[r2SCAN on r2SCAN+rVV10 geometries] O-covered Mo(110) (0.50 ML, threefold sites, 2×1), surface Mo atom (bonded to O and 10 Mo, and to N of the adsorbate; 0.9 Å below the adsorbate-free surface's top heavy atom) beside the adsorbed product of the step SiH3(NiPr2) → SiH3* + NiPr2*, adsorbate coverage of 0.89 per nm² (remark: the product may have lower forms): Bader charge of Mo (ground state) = 0.68 e, Bader charge of Mo (with the core hole, counting its charge) = 0.24 e
[r2SCAN] excess Mo atom in non-crystalline MgSiO3, charge state +1, averaged over the lowest-energy site in each cell (remark: a learned potential made the glass): Bader charge of Mo = 0.85 e, net spin moment = 5 μB
[r2SCAN] rhodium aluminide (Pm-3m), Mo diffusion via vacancies, replacing rhodium, with a rhodium-site vacancy as its partner: Bader charge of Mo (at the transition state) = -2.19 e, magnetic moment of Mo (at the transition state) = 0 μB, relaxation volume (at the transition state) = 5.5 Å³, shortest Mo-Al distance (at the transition state) = 2.56 Å, shortest Mo-Rh distance (at the transition state) = 2.99 Å